Calculated properties

Crystal & Symmetry & Case & Theory & Remark & Result \\
\hline
HfTi2N4 & No. 63 & - & HSE06 with spin–orbit coupling & - & intrinsic Seebeck coefficient at 300 K with DOS scattering -40 μV K⁻¹; intrinsic Seebeck coefficient at 600 K with DOS scattering -54 μV K⁻¹; intrinsic Seebeck coefficient at 900 K with DOS scattering -56 μV K⁻¹ \\
Zn4InAs3 & R-3m & - & HSE06 with spin–orbit coupling & - & intrinsic electron or hole concentration at 300 K 4.9e+20 cm⁻³; intrinsic electron or hole concentration at 600 K 5.1e+20 cm⁻³; intrinsic electron or hole concentration at 900 K 5.3e+20 cm⁻³ \\
AgAlSnSe4 & No. 82 & - & r2SCAN with spin–orbit coupling & - & a-axis electrical conductivity per relaxation time σ/τ of the undoped material at 900 K 0.00072 ×10¹⁸ per Ω m s; conductivity-to-relaxation-time ratio (undoped, c direction, 900 K) 0.00043 ×10¹⁸ per Ω m s \\
ZnGaAlO4 & Imma & - & DFT (r2SCAN) & - & 0 K compliance matrix element S11 3.80 1/TPa; 0 K compliance matrix element S22 3.84 1/TPa; 0 K compliance matrix element S33 5.96 1/TPa; 0 K compliance matrix element S12 0.02 1/TPa; 0 K compliance matrix element S13 -2.04 1/TPa; 0 K compliance matrix element S23 -2.26 1/TPa \\
Ba2InF7 & No. 14 & - & DFT (r2SCAN) & without LO-TO splitting & ω_max(Γ) 451 cm-1 \\
GaCrS3 & No. 62 & - & DFT (r2SCAN) & - & mean vibrational wavenumber of the Ga sublattice 185 cm-1; mean vibrational wavenumber of the Cr sublattice 232 cm-1; mean vibrational wavenumber of the S sublattice 270 cm-1 \\
HfVSi2O7 & No. 5 & T = 300 K & r2SCAN+U & - & cubic force at classical thermal amplitudes (% of harmonic) 14; percentage of the inverse lifetime of heat-carrying phonons due to four-phonon collisions 14; percentage of lattice thermal conductivity from wave-like tunnelling 4 \\
CdInPS & R3m & - & r2SCAN with spin–orbit coupling & - & intrinsic electrical conductivity divided by the relaxation time at 600 K 4.7e-05 ×10¹⁸ per Ω m s; intrinsic electrical conductivity divided by the relaxation time at 900 K 0.0038 ×10¹⁸ per Ω m s \\
BaYAgS3 & No. 63 & T = 600 K & DFT (r2SCAN) & - & median vg of heat-carrying phonons along the κ_max direction 2.0 km/s; median relaxation time of heat-carrying phonons along the highest-κ direction 2.5 ps \\
Li4Be3(PO4)3Cl sodalite & - & n-type carriers & r2SCAN with spin–orbit coupling & - & Seebeck coefficient at 600 K and a carrier concentration of 1e+18 cm⁻³ -508 μV K⁻¹; Seebeck coefficient at 600 K and a carrier concentration of 1e+19 cm⁻³ -312 μV K⁻¹; Seebeck coefficient at 600 K and a carrier concentration of 1e+20 cm⁻³ -136 μV K⁻¹ \\
Ba2WS5 & No. 107 & T = 300 K & r2SCAN+rVV10 & - & ω at 50% κph accumulation 33 cm-1; ω at 90% κph accumulation 94 cm-1 \\
CuAlP2Se6 & No. 146 & - & r2SCAN and r2SCAN+rVV10 & - & largest component of the Pockels tensor 1.83 pm/V; largest product of the cubed refractive index and the Pockels coefficient 46.3 pm/V; maximum electro-optic figure of merit n³r/ε (ε along the field) 4.30 pm/V \\